Calculated properties

| Crystal | Symmetry | System | Functional | Result |
|---|---|---|---|---|
| NbCo2Pt | P4/mmm, #123 | - | r²SCAN-L | net spin moment 0.22 μB per atom |
| Ag2Ta2Se5S | Cm | +1% uniaxial strain along [010] | r2SCAN | electronic density of states near the Fermi level (within about 0.2 eV) 0.023 states/eV per atom; strain energy 0.847 meV/atom; σ_uniaxial (tensile > 0) 1.347 GPa |